DFT results

[r²SCAN] Ag3Br2F6Tc (C2/m): volume magnetization μ0M = 0.11 T, P(EF) = 97 %